According to r²SCAN, Ba2Mg2Ga (C2/c) has a PDOS(E_F) of barium 5d orbitals per eV per atom of Ba of 0.72, a PDOS(E_F) of gallium 4s orbitals per eV per atom of Ga of 0.018 and a PDOS(E_F) of gallium 4p orbitals per eV per atom of Ga of 0.68.
According to r²SCAN, ScNi6Ga6 (Immm) has a PDOS(E_F) of scandium 3d orbitals per eV per atom of Sc of 0.72, a PDOS(E_F) of nickel 3d orbitals per eV per atom of Ni of 0.63, a PDOS(E_F) of gallium 4s orbitals per eV per atom of Ga of 0.039 and a PDOS(E_F) of gallium 4p orbitals per eV per atom of Ga of 0.34.
At the r²SCAN level, SrAu4Ga2Sn (R-3m) shows a PDOS(E_F) of strontium 4d orbitals per eV per atom of Sr of 0.27, a PDOS(E_F) of gold 5d orbitals per eV per atom of Au of 0.066, a PDOS(E_F) of gallium 4s orbitals per eV per atom of Ga of 0.069, a PDOS(E_F) of gallium 4p orbitals per eV per atom of Ga of 0.40, a PDOS(E_F) of tin 5s orbitals per eV per atom of Sn of 0.046 and a PDOS(E_F) of tin 5p orbitals per eV per atom of Sn of 0.39.
According to r²SCAN, CaMg4In5 (P4/mmm) has a PDOS(E_F) of calcium 3d orbitals per eV per atom of Ca of 0.29, a PDOS(E_F) of indium 5s orbitals per eV per atom of In of 0.096 and a PDOS(E_F) of indium 5p orbitals per eV per atom of In of 0.43.
According to r²SCAN, Mg2Zr2Pd3 (R3m) has a PDOS(E_F) of zirconium 4d orbitals per eV per atom of Zr of 0.71 and a PDOS(E_F) of palladium 4d orbitals per eV per atom of Pd of 0.15.
At the r²SCAN level, LaAg4Al2 (I4/mmm) shows a PDOS(E_F) of lanthanum 5d orbitals per eV per atom of La of 0.91, a PDOS(E_F) of lanthanum 4f orbitals per eV per atom of La of 0.096, a PDOS(E_F) of silver 4d orbitals per eV per atom of Ag of 0.057 and a PDOS(E_F) of aluminum 3p orbitals per eV per atom of Al of 0.43.
At the r²SCAN level, Ta2Be3Al (P63/mmc) shows a PDOS(E_F) of tantalum 5d orbitals per eV per atom of Ta of 1.11 and a PDOS(E_F) of aluminum 3p orbitals per eV per atom of Al of 0.098.
According to r²SCAN, Ta3Nb4Ni6 (R-3m) has a PDOS(E_F) of tantalum 5d orbitals per eV per atom of Ta of 0.96, a PDOS(E_F) of niobium 4d orbitals per eV per atom of Nb of 1.09 and a PDOS(E_F) of nickel 3d orbitals per eV per atom of Ni of 0.82.
According to r²SCAN, Sc6Os7Al16 (Fm-3m) has a PDOS(E_F) of scandium 3d orbitals per eV per atom of Sc of 0.61, a PDOS(E_F) of osmium 5d orbitals per eV per atom of Os of 0.52 and a PDOS(E_F) of aluminum 3p orbitals per eV per atom of Al of 0.26.
At the r²SCAN level, NiRuAs (P2_1/m) shows a PDOS(E_F) of nickel 3d orbitals per eV per atom of Ni of 0.41, a PDOS(E_F) of ruthenium 4d orbitals per eV per atom of Ru of 1.00, a PDOS(E_F) of arsenic 4s orbitals per eV per atom of As of 0.028 and a PDOS(E_F) of arsenic 4p orbitals per eV per atom of As of 0.11.
According to r²SCAN, Rh3AuAl4 (P4/mmm) has a PDOS(E_F) of rhodium 4d orbitals per eV per atom of Rh of 0.31, a PDOS(E_F) of gold 5d orbitals per eV per atom of Au of 0.070 and a PDOS(E_F) of aluminum 3p orbitals per eV per atom of Al of 0.14.
According to r²SCAN, InGaSn3 (P2_1/m) has a PDOS(E_F) of indium 5s orbitals per eV per atom of In of 0.13, a PDOS(E_F) of indium 5p orbitals per eV per atom of In of 0.31, a PDOS(E_F) of gallium 4s orbitals per eV per atom of Ga of 0.13, a PDOS(E_F) of gallium 4p orbitals per eV per atom of Ga of 0.24, a PDOS(E_F) of tin 5s orbitals per eV per atom of Sn of 0.076 and a PDOS(E_F) of tin 5p orbitals per eV per atom of Sn of 0.38.
According to r²SCAN, LaSc2Al3 (P4/mmm) has a PDOS(E_F) of lanthanum 5d orbitals per eV per atom of La of 0.62, a PDOS(E_F) of lanthanum 4f orbitals per eV per atom of La of 0.18, a PDOS(E_F) of scandium 3d orbitals per eV per atom of Sc of 0.55 and a PDOS(E_F) of aluminum 3p orbitals per eV per atom of Al of 0.25.
According to r²SCAN, Y2Au6Al3 (R-3c) has a PDOS(E_F) of yttrium 4d orbitals per eV per atom of Y of 0.93, a PDOS(E_F) of gold 5d orbitals per eV per atom of Au of 0.069 and a PDOS(E_F) of aluminum 3p orbitals per eV per atom of Al of 0.32.
At the r²SCAN level, Sr2ZnTaO6 (P2_1/c) shows a PDOS(E_F) of strontium 4d orbitals per eV per atom of Sr of 0.018, a PDOS(E_F) of zinc 3d orbitals per eV per atom of Zn of 0.25, a PDOS(E_F) of tantalum 5d orbitals per eV per atom of Ta of 0.028 and a PDOS(E_F) of oxygen 2p orbitals per eV per atom of O of 0.47.
At the r²SCAN level, ordered Hf0.5Zr1.5Bi (Cmmm) shows a PDOS(E_F) of hafnium 5d orbitals per eV per atom of Hf of 1.08, a PDOS(E_F) of zirconium 4d orbitals per eV per atom of Zr of 0.84, a PDOS(E_F) of bismuth 6s orbitals per eV per atom of Bi of 0.021 and a PDOS(E_F) of bismuth 6p orbitals per eV per atom of Bi of 0.11.